Compound & Case & Functional & Remark & ω$_{harm}$ [1/cm] \\
\hline
α-quartz SiO$_{2}$(10$\bar{1}$0) covered with vicinal silanols at a density of 7.6 nm⁻² & band of the Si-O stretch of OH bonded to Si (mixed with the motion of the slab's own bonds; the 3rd highest in wavenumber of 3 such; one mode per cell) at the reacting site after the step O-H* + HfCl4 → O-HfCl3* + HCl, slab model with a cell area of 1.3 nm² & GGA-PBEsol & such values missed their lab check in r2SCAN+rVV10; the product may have lower forms & 850 \\